Crystal  Space group  experimental value  Theory  Theoretical electronic band gap [eV]
K₃CrH₇  Fmm2  -  DFT-HSE06  4.64
In₂SiS₅  C2/m  -  r2SCAN+rVV10  1.98
BiCl  P3̄m1  -  r2SCAN+rVV10  0.00
ZrFe4Si2  Pnnm  -  DFT-r2SCAN  0.00
cubic AlN  F4̄3m  band gap 5.4 eV (zincblende, indirect)  DD-r2SCANH  5.59
WSi₂O₇  P4bm  -  r2SCAN+rVV10  3.70
Be₄BP  I4̄  -  DFT-r2SCAN  0.00
Na₃MnO₄  Pmn2₁  -  r2SCAN+U  2.10